First-principles data

C2 O6 Pb1 Sr1 in Pm, monoclinic by DD-r2SCANH with spin-orbit coupling → difference between the lowest direct and fundamental band gaps (E_dir − Eg) in DD-r2SCANH 0.19 eV
K2NbO3(OH) in Cm by DD-r2SCANH with spin-orbit coupling → difference between the lowest direct and fundamental band gaps (E_dir − Eg) in DD-r2SCANH 0.80 eV